Computed values

Compound	Symmetry	Method	Volume [Å3/atom]
intermetallic CoPt<sub>2</sub>Ni	Pmmm	MACE-MPA-0 (machine-learned potential)	14